Q: What does r²SCAN+rVV10//rev-vdW-DF2 give for N(CH3)3 adsorbed on Cu(111) (remark: the same calculation in rev-vdW-DF2 missed its lab check)?
A: The adsorption energy (negative if bound) is -1.06 eV and the formation energy (against CH4(g), NH3(g) and H2(g)) is 1.90 eV.

Q: What does DFT-LDA give for rutile TiO2 with 1 La for Ti and 1 P for Ti in 8 formula units (lowest arrangement found, stress-free, space group P1, the ideal rutile cell's axes a ≤ b, single domain at 0 K and fixed strain) (remark: the same calculation in r2SCAN+rVV10 missed its lab check; the rutile cell is partly reconstructed; undoped rutile TiO2 comes out much too soft)?
A: The lowest principal static permittivity is 13.8, the middle principal static permittivity is 25.6 and the highest principal static permittivity is 30.0.

Task: estimate the GGA-PBEsol result for tetragonal (P42/nmc) HfO2 with Mn on 6.25% of the cation sites and compensating vacancies on 3.12% of the O sites (stress-free, one quasi-random Hf30Mn2O62 cell) (remark: the same calculation in r2SCAN+rVV10 missed its lab check; the tetragonal cell is distorted, and is tetragonal only on average).
Answer: energy relative to the polar Pca21 phase 15.0 meV per formula unit

Q: What does optB88-vdW//r²SCAN+rVV10 give for a full inhibitor layer of 1-hexyne (bound by BuCCH + H* → C6H11*) on amorphous SiO2 with 4.1 OH/nm² (3.4 molecules per nm² in a 1.45 nm² surface cell) (remark: r2SCAN+rVV10 missed its lab check on layers' densities and losses; one patch of a glass that a learned potential made; the slab has a lower form; this layer may not form)?
A: The mean reaction energy per molecule is -1.79 eV and the reaction energy of putting back the most weakly held molecule is -1.66 eV.

Q: What does harmonic transition-state theory on RPBE//rev-vdW-DF2 give for the reaction CH3C(CH)N* → CH3CN* + CH* on Ni(111)?
A: The log10 of the forward rate constant in s⁻¹ (200 °C) is 3.8, the log10 of the forward rate constant in s⁻¹ (300 °C) is 5.5, the log10 of the forward rate constant in s⁻¹ (400 °C) is 6.7 and the log10 of the backward rate constant in s⁻¹ (300 °C, per site at unit coverages) is 3.7.

Q: What does r²SCAN+rVV10 give for polar orthorhombic (Pca21) Hf0.5Zr0.5O2 with Fe on 6.25% of the cation sites and compensating vacancies on 1.56% of the O sites (stress-free, one quasi-random Hf15Zr15Fe2O63 cell)?
A: The effective coordination number of O is 3.4 and the mean bond length of O is 2.127 Å.

Task: estimate the PBEsol ΔSCF on HSE06 geometries result for an Al atom (bonded to 4 O at 1.74 to 1.96 Å; 1.7 Å from the defect's centre; 3.4 Å into the amorphous Al2O3 from the interface) at an O vacancy (charge 0; 5.1 Å into the amorphous Al2O3 from the interface) in a stack of amorphous Al2O3 on amorphous InGaZn4O7 (remark: atoms' shifts narrowly missed their lab check; one small model of the interface; the frozen core made Al's shifts 12% off in test molecules).
Answer: core-level Al 2p binding-energy shift (relative to the same atom without the defect) -0.48 eV, initial-state part of the Al 2p shift (relative to the same atom without the defect) 0.09 eV and final-state (screening) part of the Al 2p shift (relative to the same atom without the defect) -0.57 eV

Task: estimate the r²SCAN+rVV10 result for the reaction Si2H6(g) + Cl* → SiH3* + SiH3Cl(g) (exchange with a surface group; the two bonds swap partners) at a surface Ge atom on Ge(111) surface with Cl termination (A = 1.25 nm² per surface cell).
Answer: zero-point correction to the adsorption energy before reaction 0.01 eV and zero-point correction to the reaction energy (from the separated reactants to the separated products) 0.04 eV

Task: estimate the r²SCAN+rVV10 result for HfCl4 adsorbed on a full inhibitor layer of N,N-dimethylaniline (bound by PhNMe2 → C8H10N* + ½ H2; 1.9 per nm²), less one molecule per cell, on bare Ru(0001) (1.57 nm² cell) (remark: not checked against measurements).
Answer: molecular adsorption energy (negative if bound) -3.31 eV

Task: estimate the rev-vdW-DF2//r²SCAN+rVV10 result for the reaction Cu* + Cl* + CNCH3(g) → Cu vacancy + CuCl(CNCH3)(g) at a top Cu atom (originally bonded to 3 Cl) on (110) surface of CuCl (surface area of 1.60 nm² per cell) (remark: not checked against measurements; the whole slab distorted, so it may not be the real surface).
Answer: overall reaction energy per atom removed 0.15 eV

Task: estimate the rev-vdW-DF2 result for a parallel bilayer of SnSe2 in AbC BcA stacking (sites lettered from the bottom, anions in capitals) (remark: not checked against measurements).
Answer: valence band maximum relative to the vacuum above -6.116 eV and conduction band minimum relative to the vacuum above -5.718 eV

Task: estimate the rev-vdW-DF2//r²SCAN+rVV10 result for the reaction O-H* + MoO2Cl2 → O-MoO2Cl* + HCl at a full inhibitor layer of 3-hexyne (bound by hexyne + H* → C6H11*; 2.7 per nm²) on amorphous MoO3 with 4.1 OH per nm² (a model of molybdenum's native oxide) (1.46 nm² cell) (remark: not checked against measurements; from a constrained structure, not a true saddle; one patch of a glass that a learned potential made; the products lie above the transition state).
Answer: transition-state energy (relative to the separated reactants) 0.25 eV and shift of the transition-state energy by the inhibitor (inhibited less uninhibited surface, each at its best site) 0.08 eV

Task: estimate the r²SCAN+rVV10 result for V_O at the 180° domain wall parallel to (100) in the polar orthorhombic Pca2₁ phase of Hf0.5Zr0.5O2 (with the tetragonal pattern reversed and the polar layers in register, cations ordered in planes that alternate along c, charge +2, defect at (0.25, 0.75, 0.25) of the non-polar parent's cell, 3-fold O site, one defect per 51 Å² of wall) (remark: not checked against measurements; the wall slides freely from some places; the wall is held partway through a step, so it depends on the defects' spacing; uncorrected for its images' field, which can attract the wall).
Answer: binding energy to the wall (positive if they attract) 1.082 eV

Task: estimate the CCSD(T)//PBE0-D3(BJ) result for the gas-phase reaction SiF3(NiPr2) → SiHF3 + iPrN=CMe2 (remark: not checked against measurements).
Answer: activation enthalpy at 298 K (one step) 285.2 kJ/mol

Q: What does r2SCAN meta-GGA give for a Ga atom (bonded to 4 O; 3.26 Å from the defect) at an O vacancy (charge +2; the missing O was bonded to 1 In and 3 Zn; nearest metals Zn at 1.9 Å, Zn at 2.1 Å, In at 2.6 Å, Zn at 2.9 Å and Ga at 3.3 Å) in amorphous InGaZnO4 (cooled at 270 K/ps) (remark: not checked against measurements; a learned potential made the glass; includes a lasting rearrangement of the glass; without the cell's charged background, about 0.2 eV higher per unit of positive charge; with the core hole its sign may differ)?
A: The initial-state Ga 1s binding-energy shift (relative to its element's mean in the defect-free film) is 0.03 eV and the initial-state Ga 1s binding-energy shift (relative to the same atom without the defect) is -0.35 eV.

Task: estimate the optB88-vdW on rev-vdW-DF2 geometries result for an ordered monolayer of the phosphonic acid C12H27O3P (R-PO(OH)2 → RPO3H* + ½ H2, R = dodecyl) on bare (0001)-oriented cobalt surface (areal density 3.81 nm⁻², 1-molecule supercell) (remark: not checked against measurements).
Answer: reaction energy per molecule (from the uncoated surface and the gas, negative if favourable) -3.07 eV

Q: What does r²SCAN-D4//PBE0-D3(BJ) give for the gas-phase reaction ZrCl(OiPr)3 → ZrCl(OiPr)2 + OiPr (remark: not checked against measurements)?
A: The bond dissociation enthalpy at 298 K is 463.4 kJ/mol.

Q: What does DFT-LDA give for perovskite-structured SrTiO3 ((110) film at +3% biaxial strain, space group Cc, pseudocubic axes a ≤ b) (remark: not checked against measurements)?
A: The lattice constant a is 3.878 Å, the lattice constant b is 3.878 Å, the lattice constant c is 3.969 Å, the volume per formula unit is 59.61 Å³, the mean bond angle at the anions that join octahedra is 169.1 degrees and the largest deviation of a cell angle from 90° is 2.7 degrees.

Task: estimate the rev-vdW-DF2 result for the reaction Ni(Cp)* + H* → Ni* + CpH* on Ni/Si-terminated NiSi(111) (remark: this method missed its lab check; the saddle is only one stage's, and another may be higher; DFT didn't follow the whole path).
Answer: activation barrier from the separately adsorbed reactants 1.54 eV

Q: What does rev-vdW-DF2 give for the carbon-depositing step CCC* → C2* + C* on the (211) face of rhodium?
A: The C-C distance in the transition state (breaking bond) is 1.85 Å, the magnitude of the transition state's imaginary frequency (rigid slab) is 407 cm-1, the net Bader charge on the adsorbate in the transition state is -1.00 e and the zero-point correction to the forward barrier is -0.05 eV.

Q: What does HSE06 on r²SCAN geometries give for an O atom (bonded to 1 In and 3 Zn; 3.11 Å from the defect) at interstitial H (charge -1; as H on metal; nearest metals Zn at 1.6 Å, Zn at 1.7 Å, In at 2.7 Å, Zn at 2.7 Å and In at 2.8 Å) in amorphous In-Zn oxide (In:Zn = 1:3) (remark: such values missed their lab check; a learned potential made the glass; usually not the lowest form at this charge; the sign means little, as η is near 1)?
A: The quadrupole coupling C_Q of ¹⁷O is 3.07 MHz.

Q: What does r2SCAN meta-GGA give for H_i migration in PtAl2 (platinum dialuminide) (space group Fm-3m) (remark: not checked against measurements)?
A: The migration barrier for diffusion in three dimensions (without zero-point energy) is 0.23 eV.

Task: estimate the B2GP-PLYP-D3(BJ)//ωB97X-D3(BJ) result for gaseous Ru(PF3)3 (name: tris(trifluorophosphine)ruthenium) (remark: a ground state's spin is unsure).
Answer: electronic energy of the triplet relative to the singlet 0.26 eV

Task: estimate the ωB97M-V//ωB97X-D3(BJ) result for the gas-phase dissociation AcOMe → CH3OC(O)CH2 + H (parent molecule: methyl acetate) (remark: not checked against measurements).
Answer: bond dissociation energy at 0 K 4.18 eV

Q: What does scalar-relativistic r²SCAN give for the Fe + Xe system (two neutral atoms in free space) (lowest electronic state found, unrestricted calculation)?
A: The net number of unpaired spins (2.2 Å apart) is 4, the net number of unpaired spins (2.4 Å apart) is 4, the net number of unpaired spins (2.6 Å apart) is 4, the net number of unpaired spins (2.8 Å apart) is 4, the net number of unpaired spins (3 Å apart) is 4 and the net number of unpaired spins (3.25 Å apart) is 4.

Q: What does r2SCAN meta-GGA give for wurtzite AlN:Mg,Hf (12.5 cation% Mg, 12.5 cation% Hf, dopants filling adjacent basal cation planes sequentially) (fully relaxed Al36Mg6Hf6N48 supercell, single-domain) (remark: not checked against measurements)?
A: The elastic constant C11 is 337 GPa, the elastic constant C12 is 120 GPa, the elastic constant C13 is 110 GPa, the elastic constant C33 is 320 GPa and the elastic constant C44 is 81 GPa.

Task: estimate the ωB97M-V without VV10//ωB97X-D3(BJ) result for gaseous PdO2 (name: palladium dioxide) (remark: not checked against measurements; a ground state's spin is unsure; spin-contaminated).
Answer: mean static electronic polarizability 6.46 Å³

Task: estimate the ωB97M-V//ωB97X-D3(BJ) result for gaseous AlHCl2 (name: dichlorohydridoaluminium) (remark: not checked against measurements).
Answer: adiabatic electron affinity 0.82 eV and anion vertical detachment energy 1.90 eV

Task: estimate the DD-PBE0 on HSE06 geometries result for Sn on Si's site next to a vacancy of Si in diamond cubic Si (space group Fd-3m) (charge +1, spin 1/2, about C2h symmetry, nucleus: Si with 4 Si at 2.36 to 2.39 Å, 3.92 Å from the atom with the most spin, mean of 2 alike) (remark: sensitive to the k-mesh; the isotropic part lacks core polarization).
Answer: isotropic ²⁹Si hyperfine coupling a -7.70 MHz and axial ²⁹Si hyperfine coupling b (A∥ = a + 2b) -1.97 MHz

Task: estimate the rev-vdW-DF2 result for CH2C(CH2)NH2 adsorbed on the (111) facet of NiSi2 with Si as the terminating layer.
Answer: net Bader charge on the adsorbate -0.58 e, work function change on adsorption (one adsorbate per 1.15 nm²) -1.03 eV and highest harmonic wavenumber of the adsorbate 3524 cm-1

Task: estimate the HSE06-D3//r²SCAN+rVV10 result for adsorbed B2H6 on the hydroxylated (-111) surface of monoclinic HfO2, with 2.3 terminal and 2.3 bridging OH groups per nm² (coverage 0.76 per nm², reacted: 1 of its B on 1 O, 2 of its H on 1 Hf, rearranged, and in the adsorbate 1 B-H bond opened) (remark: not checked against measurements; other products may be lower).
Answer: reactive adsorption energy from the gas (negative if exothermic) -1.30 eV

Task: estimate the BEEF-vdW on rescaled rev-vdW-DF2 geometries result for substitutional H at the Ru site 1.3 Å below the Al-terminated RuAl(100) surface (H sits at the side of the vacancy, whose formation is included) (remark: the same calculation in rev-vdW-DF2 missed its lab check on pure metals).
Answer: substitution energy (H taken from gaseous ½ H2, Ru returned to solid Ru) 1.71 eV and segregation energy (from the like site 4.3 Å deep, negative if this site is favored) -0.01 eV